DFT results

V2AlC (P63/mmc), Mg migration by the interstitial mechanism / r²SCAN (remark: a structure wasn't relaxed in its final electronic state) / Mg magnetic moment at the saddle point: 0 μ_B / relaxation volume ΔV_rel at the transition state: 18.8 Å^3 / minimum Mg-Al distance at the transition state: 2.27 Å / minimum Mg-V distance at the transition state: 2.66 Å